First-principles data

We ran ωB97X-D3(BJ) on the product complex (PC) for the ligand exchange SiHCl3(g) + Ga(CH3)3(g) → SiHCl2CH3(g) + Ga(CH3)2Cl(g) (multiplicity = 1) and found that its distance between the Ga and Cl atoms that become bonded in the reaction is 2.20 Å and its Mayer bond order of the Ga–Cl bond formed in the reaction is 0.92.